Computed values

According to rVV10, ReSTe in P-1 (remark: doubtful: two programs disagree under rVV10) has a m_e* of 0.69 m_0.
According to rVV10, a 2D sheet of monoclinic ZrSn2S5Se in Cm, no. 8 (thickness of 2 layers) has a m_e* of 0.91 m_0.